Simulation summary

Compound; Symmetry; Functional; Mean atomic volume [Å3/atom]
Ru2Co2Cu; I4mm, No. 107; PET-OMat-S (machine-learned potential); 12